tetragonal CsAuBr3 perovskite in I4/mmm / PBEsol (remark: doubtful) / Br-site bond distance averaged over the first neighbor shell: 2.472 Å